## Nb1 Pd2 Zr3, (110) film, about 10 Å thick ({110} on the underlying cubic axes)
HSE06 results
density of electronic states g(E) within roughly 0.2 eV on either side of the Fermi level: 0.909 states/eV per atom

## Hf6GaBi2 [P-62m], (10-10) surface, 13.1 Å film
LDA results
density of electronic states g(E) within roughly 0.2 eV on either side of the Fermi level: 0.927 states/eV per atom

## Sr3MgIn2, (110) film, about 9 Å thick, with Sn for the outermost In
WC results
density of electronic states g(E) within roughly 0.2 eV on either side of the Fermi level: 0.609 states/eV per atom

## tetragonal Mn1 Mo1 Ta2 [P4/mmm, tetragonal]
LDA (VWN) results
density of electronic states g(E) within roughly 0.2 eV on either side of the Fermi level: 0.690 states/eV per atom
mean Fermi speed: 4.533 10⁵ m/s

## tetragonal As1 Ba1 Sb1 Zn2 [P4/nmm, tetragonal]
r2SCAN results
density of electronic states g(E) within roughly 0.2 eV on either side of the Fermi level: 0.231 states/eV per atom

## orthorhombic Mg2 Sc1 Sn3(1 0 0) slab [Cmmm, orthorhombic], 9.0 Å film
r²SCAN+D3(BJ)-ATM results
density of electronic states g(E) within roughly 0.2 eV on either side of the Fermi level: 0.497 states/eV per atom

## ZrAu2, (100) film, about 7 Å thick, with Ag for the outermost Au
HSE06 results
density of electronic states g(E) within roughly 0.2 eV on either side of the Fermi level: 0.756 states/eV per atom

## Ba5Mg [P4/mmm], (110) surface, 6.1 Å film
PBEsol results
remark: doubtful
density of electronic states g(E) within roughly 0.2 eV on either side of the Fermi level: 1.500 states/eV per atom